Compound, Space group, System, Functional, Result
TaTiGe₂Si₂, #12, -, HSE06, electronic density of states near the Fermi level (within about 0.2 eV) 0.367 states/eV per atom
Nb₄TiMo₃, #123, -, AM05, electronic density of states near the Fermi level (within about 0.2 eV) 1.001 states/eV per atom
Si₂CGe, #156, +2.4% biaxial strain in the (0001) plane, LDA, electronic density of states near the Fermi level (within about 0.2 eV) 0.193 states/eV per atom; ⟨v_F⟩ 4.652 10⁵ m/s; strain energy E_s 11.31 meV/atom; mean in-plane normal stress in the tension-positive convention 5.338 GPa
Ca₂ZnNSb, #123, -, vdW-DF3-opt2, electronic density of states near the Fermi level (within about 0.2 eV) 0.109 states/eV per atom
MgZrCo, #63, at 3 GPa, r2SCAN+rVV10, electronic density of states near the Fermi level (within about 0.2 eV) 0.624 states/eV per atom
HfNb₂Si₆, #21, -, AM05, electronic density of states near the Fermi level (within about 0.2 eV) 0.227 states/eV per atom
Os2B3, P63/mmc, -, PBEsol, electronic density of states near the Fermi level (within about 0.2 eV) 0.158 states/eV per atom
ScPt₅Al₂, #139, on the lattice of YPt5Al2, LDA, electronic density of states near the Fermi level (within about 0.2 eV) 0.216 states/eV per atom